| Formula | Space group | Functional | E_f [eV atom⁻¹] |
|---|---|---|---|
| Y2Ga8Al | P4/mmm, #123 | r2SCAN | -0.35 |
| La8Sb4Te3 | C2/m, #12 | r2SCAN+rVV10 | -1.52 |
| DyRhGe2 | Immm, #71 | r2SCAN | -0.90 |
| lithium gadolinium tetraphosphate | C2/c, #15 | r2SCAN | -2.66 |